First-principles data

formula  symmetry  case  functional  ionisation energy [eV]
CsPO$_{2}$S  P-1  (100) surface, O-terminated, with CsS beneath, from the bulk band edges  r²SCAN+rVV10  6.1
GeSi3  P-4m2  (001) surface, ending in Ge over Si, from the bulk band edges  HSE06  5.1
Sr$_{2}$NbMoO$_{6}$  C2/m  (11-1) surface, Sr$_{2}$O$_{2}$-terminated, with O beneath, from the bulk band edges  r²SCAN+U  2.5
orthorhombic LaInO3  Pnma  (100) surface, ending in 2 O over LaO, from the bulk band edges  HSE06  6.7
black dioptase (CuSiO$_{3}$)  -  (10-11) surface, Cu-terminated, with 2 O beneath, from the bulk band edges  r2SCAN  6.6
Sr3V2O8  R-3m  (01-15) surface, ending in O over 2 O, from the bulk band edges  r2SCAN  6.8
CsGdSiS$_{4}$  P2$_{1}$2$_{1}$2$_{1}$  (001) surface, Cs-terminated, with S beneath, from the bulk band edges  HSE06  4.4
Cu2FeSnSe4  I-42m  (101) surface, ending in half a plane of Sn over Se, from the bulk band edges  HSE06  5.7
Na2TeO3  P21/c  (100) surface, ending in O over Na2TeO, from the bulk band edges  r2SCAN  4.8
Sr$_{3}$Cu$_{3}$(PO$_{4}$)$_{4}$  C2/c  (100) surface, O-terminated, with Sr beneath, from the bulk band edges  r2SCAN  5.0
kyanite (Al$_{2}$SiO$_{5}$)  -  (001) surface, terminated by 2 O, with Al and O beneath, from the bulk band edges  HSE06  8.9
BiPS$_{4}$  Ibca  (101) surface, BiS$_{4}$-terminated, with S beneath, from the bulk band edges  HSE06  6.5
Mg$_{2}$SnGeN$_{4}$  Pmn2$_{1}$  (110) surface, SnN-terminated, with Mg beneath, from the bulk band edges  r2SCAN  5.0
Ge$_{8}$Te$_{7}$Se  R3m  (11-20) surface, Ge-terminated, with Ge$_{2}$Te$_{4}$ beneath, from the bulk band edges  r²SCAN+rVV10  4.7
MnGa$_{2}$Se$_{4}$  I-4  (001) surface, terminated by a half layer of Ga, with 2 Se beneath, from the bulk band edges  HSE06  6.2
Cr2O3  R-3c  (0001) surface, ending in Cr over 3 O, from the bulk band edges  r²SCAN+U  5.1